| Crystal | System | Functional | Remark | s-like net spin within the atom's PAW radius [electrons] | l = 1 projected spin population in the atom's PAW augmentation sphere [electrons] | n_d↑ − n_d↓ in the atom's PAW sphere [electrons] |
|---|---|---|---|---|---|---|
| a-InGaZnO4 (cooling rate 3 K/ps) | Ga atom (neighbours O at 1.79, 1.84 and 1.84 Å; nearest metal Ga at 3.01 Å; 2.02 Å from the defect) with the most spin in its sphere at an O vacancy holding one H (charge 0; as H on metal; the missing O was bonded to 1 In, 1 Ga and 2 Zn; nearest metals Ga at 2.0 Å, In at 2.1 Å, Zn at 2.1 Å, Ga at 2.9 Å and Zn at 3.3 Å) | LAK on r2SCAN geometries | a learned potential made the glass; this form is never the stable one in HSE06 | 0.066 | 0.089 | 0.009 |